Relaxed structures from a DFT study of BP (F-43m); in tension along [111]

They can include metastable forms, forms that only their symmetry keeps from distorting, and reference structures, such as a clean host or a free molecule. Many lattices were held, and may come from another functional.

The crystal (BP), relaxed in r2SCAN with its tensile strain held at 1% and its other strains free:
{"group": "R3m", "cell": {"a": 3.204, "c": 7.933}, "sites": [["B", "3a", 0, 0, 0.0003], ["P", "3a", 0, 0, 0.2497]]}

The crystal (BP), relaxed in r2SCAN with its tensile strain held at 2.5% and its other strains free:
{"group": "R3m", "cell": {"a": 3.201, "c": 8.05}, "sites": [["B", "3a", 0, 0, 0.0005], ["P", "3a", 0, 0, 0.2495]]}

The crystal (BP), relaxed in r2SCAN with its tensile strain held at 5% and its other strains free:
{"group": "R3m", "cell": {"a": 3.196, "c": 8.247}, "sites": [["B", "3a", 0, 0, 0.9992], ["P", "3a", 0, 0, 0.7508]]}

The crystal (BP), relaxed in r2SCAN with its tensile strain held at 7.5% and its other strains free:
{"group": "R3m", "cell": {"a": 3.193, "c": 8.443}, "sites": [["B", "3a", 0, 0, 0.9993], ["P", "3a", 0, 0, 0.7507]]}

The crystal (BP), relaxed in r2SCAN with its tensile strain held at 10% and its other strains free:
{"group": "R3m", "cell": {"a": 3.191, "c": 8.64}, "sites": [["B", "3a", 0, 0, 0.9998], ["P", "3a", 0, 0, 0.7502]]}

The crystal (BP), relaxed in r2SCAN with its tensile strain held at 12.5% and its other strains free:
{"group": "R3m", "cell": {"a": 3.189, "c": 8.836}, "sites": [["B", "3a", 0, 0, 0.9994], ["P", "3a", 0, 0, 0.2506]]}

The crystal (BP), relaxed in r2SCAN with its tensile strain held at 17.5% and its other strains free:
{"group": "R3m", "cell": {"a": 3.187, "c": 9.229}, "sites": [["B", "3a", 0, 0, 0.0038], ["P", "3a", 0, 0, 0.7462]]}

The crystal (BP), relaxed in r2SCAN with its tensile strain held at 15% and its other strains free:
{"group": "R3m", "cell": {"a": 3.188, "c": 9.032}, "sites": [["B", "3a", 0, 0, 0.998], ["P", "3a", 0, 0, 0.252]]}

The crystal (BP), relaxed in PBEsol with its tensile strain held at 1% and its other strains free:
{"group": "R3m", "cell": {"a": 3.194, "c": 7.909}, "sites": [["B", "3a", 0, 0, 0.9997], ["P", "3a", 0, 0, 0.7503]]}

The crystal (BP), relaxed in PBEsol with its tensile strain held at 2.5% and its other strains free:
{"group": "R3m", "cell": {"a": 3.19, "c": 8.026}, "sites": [["B", "3a", 0, 0, 0.0007], ["P", "3a", 0, 0, 0.2493]]}

The crystal (BP), relaxed in PBEsol with its tensile strain held at 5% and its other strains free:
{"group": "R3m", "cell": {"a": 3.184, "c": 8.222}, "sites": [["B", "3a", 0, 0, 0.0011], ["P", "3a", 0, 0, 0.2489]]}

The crystal (BP), relaxed in PBEsol with its tensile strain held at 7.5% and its other strains free:
{"group": "R3m", "cell": {"a": 3.18, "c": 8.418}, "sites": [["B", "3a", 0, 0, 0.9988], ["P", "3a", 0, 0, 0.7512]]}

The crystal (BP), relaxed in PBEsol with its tensile strain held at 10% and its other strains free:
{"group": "R3m", "cell": {"a": 3.177, "c": 8.613}, "sites": [["B", "3a", 0, 0, 0.0009], ["P", "3a", 0, 0, 0.2491]]}

The crystal (BP), relaxed in PBEsol with its tensile strain held at 12.5% and its other strains free:
{"group": "R3m", "cell": {"a": 3.175, "c": 8.809}, "sites": [["B", "3a", 0, 0, 0.9998], ["P", "3a", 0, 0, 0.7502]]}

The crystal (BP), relaxed in PBEsol with its tensile strain held at 15% and its other strains free:
{"group": "R3m", "cell": {"a": 3.174, "c": 9.005}, "sites": [["B", "3a", 0, 0, 0.9991], ["P", "3a", 0, 0, 0.2509]]}

The crystal (BP), relaxed in PBEsol with its tensile strain held at 17.5% and its other strains free:
{"group": "R3m", "cell": {"a": 3.174, "c": 9.201}, "sites": [["B", "3a", 0, 0, 0.0024], ["P", "3a", 0, 0, 0.7476]]}

The crystal (BP), relaxed in PBEsol with its tensile strain held at 20% and its other strains free:
{"group": "R3m", "cell": {"a": 3.175, "c": 9.396}, "sites": [["B", "3a", 0, 0, 0.9948], ["P", "3a", 0, 0, 0.2552]]}

The crystal (BP), relaxed in PBEsol with its tensile strain held at 18.75% and its other strains free:
{"group": "R3m", "cell": {"a": 3.174, "c": 9.298}, "sites": [["B", "3a", 0, 0, 0.9964], ["P", "3a", 0, 0, 0.2536]]}

The crystal (BP), relaxed in PBEsol with its tensile strain held at 16.35% and its other strains free:
{"group": "R3m", "cell": {"a": 3.174, "c": 9.111}, "sites": [["B", "3a", 0, 0, 0.0017], ["P", "3a", 0, 0, 0.7483]]}

The crystal (BP), relaxed in RPBE with its tensile strain held at 1% and its other strains free:
{"group": "R3m", "cell": {"a": 3.231, "c": 7.999}, "sites": [["B", "3a", 0, 0, 0.9997], ["P", "3a", 0, 0, 0.7503]]}

The crystal (BP), relaxed in RPBE with its tensile strain held at 2.5% and its other strains free:
{"group": "R3m", "cell": {"a": 3.227, "c": 8.118}, "sites": [["B", "3a", 0, 0, 0.0006], ["P", "3a", 0, 0, 0.2494]]}

The crystal (BP), relaxed in RPBE with its tensile strain held at 5% and its other strains free:
{"group": "R3m", "cell": {"a": 3.223, "c": 8.316}, "sites": [["B", "3a", 0, 0, 0.0008], ["P", "3a", 0, 0, 0.2492]]}

The crystal (BP), relaxed in RPBE with its tensile strain held at 7.5% and its other strains free:
{"group": "R3m", "cell": {"a": 3.22, "c": 8.514}, "sites": [["B", "3a", 0, 0, 0.9993], ["P", "3a", 0, 0, 0.7507]]}

The crystal (BP), relaxed in RPBE with its tensile strain held at 10% and its other strains free:
{"group": "R3m", "cell": {"a": 3.217, "c": 8.712}, "sites": [["B", "3a", 0, 0, 0.9997], ["P", "3a", 0, 0, 0.7503]]}

The crystal (BP), relaxed in RPBE with its tensile strain held at 12.5% and its other strains free:
{"group": "R3m", "cell": {"a": 3.216, "c": 8.91}, "sites": [["B", "3a", 0, 0, 0.0006], ["P", "3a", 0, 0, 0.7494]]}

The crystal (BP), relaxed in RPBE with its tensile strain held at 17.5% and its other strains free:
{"group": "R3m", "cell": {"a": 3.214, "c": 9.305}, "sites": [["B", "3a", 0, 0, 0.9962], ["P", "3a", 0, 0, 0.2538]]}

The crystal (BP), relaxed in RPBE with its tensile strain held at 15% and its other strains free:
{"group": "R3m", "cell": {"a": 3.215, "c": 9.108}, "sites": [["B", "3a", 0, 0, 0.998], ["P", "3a", 0, 0, 0.252]]}
